Computed values

Crystal & Space group & System & Functional & Remark & Result & observed \\
\hline
ScSnSe2I & I-4m2 & - & PET-OMAD-S (machine-learned potential) & without LO-TO splitting & highest-frequency Γ mode without LO–TO splitting 253 cm^-1 & - \\
YIn₂AlN₄ & I4/mmm & - & MACE-MPA-0 (machine-learned potential) & - & min. optical phonon freq. at Γ (imag. as negative) -340.5 cm^-1 & - \\
Hg₂ZnSe₃ & I-4m2 & - & PBE0 & - & calculated direct gap Eg,dir 0.827 eV & - \\
LiVF4 & I41md & +2.4% biaxial strain in the (100) plane & DFT (PBEsol) & doubtful & D(E) averaged from about 0.4 eV below to about 0.4 eV above EF 0.506 states/eV per atom; spin polarisation of the electronic states near the Fermi level 100 % & - \\
Mg₃PbS₄ & Pm-3m & on the lattice of Mg3CdS4 & DFT (PBE) & - & min. optical phonon freq. at Γ (imag. as negative) 67.71 cm^-1 & - \\
CaNa₂ZrS₄ & Pc & - & DFT (PBEsol) & - & atomic volume 20.9 Å^3/atom & - \\
LiAg₂H₆ & P321 & +3% biaxial strain in the (10-10) plane & DFT (PBEsol) & - & c lattice constant 4.451 angstrom; density 4.561 g cm⁻³; average nearest-neighbor distance ⟨dNN⟩ 1.828 angstrom; smallest first-neighbour distance of hydrogen 1.800 angstrom; longest center-to-vertex distance in the H coordination polyhedron 1.982 angstrom; (10-10) out-of-plane strain -1.869 % & - \\
InGaO₃ & R32 & -2.4% biaxial strain in the (0001) plane & RPBE & - & calculated direct gap Eg,dir 1.459 eV & unstrained InGaO3 (β-Ga2O3 type, C2/m): band gap 3.3 eV (approximate) \\
TiHfN2 & P-6m2 & - & PET-OMat-S (machine-learned potential) & - & bulk modulus B0 209 GPa & - \\
dinickel germanide & Pnma & - & DFT (PBE) & - & atomic volume 12.0 Å^3/atom & - \\
ordered Sn₀.₇₅Si₀.₂₅O₂ & C2/m & - & DFT (PBEsol) & - & atomic volume 11.0 Å^3/atom & - \\
InNaO & P4/mmm & - & SevenNet-0 (machine-learned potential) & - & Voigt–Reuss–Hill shear modulus 25.89 GPa; isotropic Young's modulus in the Voigt–Reuss–Hill (VRH) scheme 64.71 GPa; elastic tensor component C11 59.67 GPa; elastic tensor component C12 26.86 GPa; elastic tensor component C13 16.65 GPa; elastic tensor component C33 180.1 GPa & - \\
ordered In₀.₇₅Ga₀.₂₅P & R3m & - & DFT (LDA) & - & CBM effective mass 0.07 mₑ & - \\
CdAg & Pm-3m & - & PBEsol+U & - & D(E) averaged from about 0.2 eV below to about 0.2 eV above EF 0.246 states/eV per atom; Fermi-surface average of vF 15.63 10⁵ m/s & - \\
Mn₂CuAl & Pmmm & - & RPBE & doubtful: it includes the strain energy of another functional's geometry & enthalpy of formation -0.03 eV atom⁻¹ & - \\
ordered Al₀.₅Ga₀.₅F₃ & R-3 & +2.25% biaxial strain in the (0001) plane & GW (G₀W₀@PBE) & - & calculated bandgap 10.05 eV & - \\
NbGe3 & Pm-3n & - & DFT (PBE) & - & enthalpy of formation 0.15 eV atom⁻¹ & - \\
Pb₃C₂Ge & P3m1 & - & rev-vdW-DF2 & - & enthalpy of formation 1.18 eV atom⁻¹ & - \\
Hf5Co4Ni & P4/mmm & - & r2SCAN+rVV10 & - & D(E) averaged from about 0.2 eV below to about 0.2 eV above EF 0.619 states/eV per atom; spin polarisation of the electronic states near the Fermi level 13.72 %; maximum site-projected spin moment 1.327 μB & - \\
ZrGe₂SiO₈ & Cmmm & +1.6% biaxial strain in the (001) plane, other dimensions held & rigid-ion Morse (force field) & - & E_strain 9.217 meV atom⁻¹; mean biaxial stress (tension positive) 8.798 GPa & - \\
ordered Hf₀.₅Zr₀.₅O₂ & Pc & - & DFT (PBE) & doubtful & CBM effective mass 2.01 mₑ & - \\
ordered Sn₀.₂₅Ge₀.₇₅Te & Cm & -1% biaxial strain in the (001) plane & DFT (r2SCAN) & - & atomic volume 28.9 Å^3/atom & - \\
CuInSn & I4mm & - & PW91 & doubtful & D(E) averaged from about 0.2 eV below to about 0.2 eV above EF 0.500 states/eV per atom; Fermi-surface average of vF 9.242 10⁵ m/s & - \\
wurtzite magnesium telluride & - & at 1 GPa & DFT (PBEsol) & - & calculated bandgap 2.50 eV & MgTe (β, wurtzite, P63mc) at ambient pressure: band gap 3.49 eV (direct) \\